First-principles data

amorphous In-Ga-Zn-O (In:Ga:Zn = 1:3:2), Ga atom (with a share of the trapped electrons; neighbours O at 1.85, 1.90 and 1.92 Å; nearest metal Ga at 2.44 Å; 1.75 Å from the defect) at an O vacancy (charge 0; the missing O was bonded to 1 In and 2 Ga; nearest metals Ga at 1.6 Å, Ga at 1.8 Å, In at 2.5 Å, Ga at 3.0 Å and Zn at 3.2 Å) by HSE06 ΔSCF on r2SCAN geometries (remark: not checked against measurements; a learned potential made the glass) -> core-level Ga 2p binding-energy shift (relative to its element's mean in the defect-free film) -0.51 eV
amorphous In-Ga-Zn-O (In:Ga:Zn = 1:3:6), Ga atom (neighbours O at 1.81, 1.84, 1.86 and 1.90 Å; nearest metal Zn at 3.01 Å), quenched structure 7, no defects by r2SCAN ΔSCF (remark: not checked against measurements; a learned potential made the glass) -> core-level Ga 2p binding-energy shift (relative to its element's mean in the defect-free film) 0.07 eV
coherent epitaxial film of Al0.25Ga0.75N on the (0001) surface of GaN, Ga atom (bonded to 3 N at 1.93 to 1.94 Å; 2.0 Å from the defect's centre; 4.2 Å into the GaN from the interface at the N face (000-1) of GaN) at an N vacancy (charge +1; 3.6 Å into the GaN from the interface at the N face (000-1) of GaN) in a stack by r2SCAN ΔSCF on HSE06 geometries (remark: atoms' shifts narrowly missed their lab check; one small model of the interface; the alloy is an ordered stand-in) -> core-level Ga 2p binding-energy shift (relative to the mean line inside the GaN without the defect) 0.51 eV
amorphous indium gallium oxide with an atomic In:Ga ratio of 1:5, Ga atom (neighbours O at 1.81, 1.82, 1.86 and 1.92 Å; nearest metal Ga at 2.76 Å; 2.17 Å from the defect) at an O vacancy (charge +2; the missing O was bonded to 1 In and 2 Ga; nearest metals Ga at 2.2 Å, In at 2.3 Å, Ga at 2.7 Å, Ga at 2.9 Å and Ga at 3.3 Å) by HSE06 ΔSCF on r2SCAN geometries (remark: not checked against measurements; a learned potential made the glass; without the cell's charged background, about 0.2 eV higher per unit of positive charge) -> core-level Ga 2p binding-energy shift (relative to its element's mean in the defect-free film) 0.57 eV
amorphous In-Ga-Zn-O (In:Ga:Zn = 1:1:2), Ga atom (with a share of the trapped electrons; neighbours O at 1.87, 1.89 and 1.94 Å; nearest metal Zn at 2.34 Å; 2.52 Å from the defect) at interstitial H (charge -1; as a hydroxyl; nearest metals Ga at 2.3 Å, Zn at 2.5 Å, Ga at 2.5 Å, Ga at 2.8 Å and Zn at 3.0 Å) by HSE06 ΔSCF on r2SCAN geometries (remark: not checked against measurements; a learned potential made the glass; metals trap two of the electrons, and in HSE06 such forms are almost never as stable as charge +1; includes a lasting rearrangement of the glass; without the cell's charged background, about 0.2 eV higher per unit of positive charge) -> core-level Ga 2p binding-energy shift (relative to its element's mean in the defect-free film) -0.81 eV
amorphous In-Ga-Zn-O (In:Ga:Zn = 3:2:1), Ga atom (neighbours O at 1.82, 1.83, 1.90 and 1.97 Å; nearest metal Ga at 2.82 Å; 1.86 Å from the defect) at an O vacancy (charge +2; the missing O was bonded to 1 In and 2 Ga; nearest metals Ga at 1.9 Å, Ga at 2.1 Å, In at 2.1 Å, In at 3.3 Å and Ga at 3.5 Å) by LAK ΔSCF on r2SCAN geometries (remark: not checked against measurements; a learned potential made the glass; includes a lasting rearrangement of the glass; without the cell's charged background, about 0.2 eV higher per unit of positive charge) -> core-level Ga 2p binding-energy shift (relative to its element's mean in the defect-free film) 0.77 eV
amorphous In-Ga-Zn oxide (In:Ga:Zn = 1:4:1), Ga atom (with a share of the trapped electrons; neighbours O at 1.83, 1.98 and 2.03 Å; nearest metal In at 2.71 Å; 1.55 Å from the defect) at an O vacancy (charge 0; the missing O was bonded to 1 In and 2 Ga; nearest metals In at 1.2 Å, Ga at 1.6 Å, Ga at 3.2 Å, Ga at 3.3 Å and Ga at 3.4 Å) by LAK ΔSCF on r2SCAN geometries (remark: not checked against measurements; a learned potential made the glass; includes a lasting rearrangement of the glass) -> core-level Ga 2p binding-energy shift (relative to its element's mean in the defect-free film) -0.51 eV
amorphous gallium zinc oxide with an atomic Ga:Zn ratio of 5:1, Ga atom (neighbours O at 1.82, 1.83 and 1.85 Å; H at 1.58 Å; nearest metal Ga at 3.07 Å; 1.58 Å from the defect) at an O vacancy holding one H (charge +1; as H on metal; the missing O was bonded to 3 Ga; nearest metals Ga at 1.9 Å, Ga at 2.0 Å, Ga at 2.1 Å, Ga at 3.0 Å and Ga at 3.5 Å) by HSE06 ΔSCF on r2SCAN geometries (remark: not checked against measurements; a learned potential made the glass; without the cell's charged background, about 0.2 eV higher per unit of positive charge) -> core-level Ga 2p binding-energy shift (relative to its element's mean in the defect-free film) -0.52 eV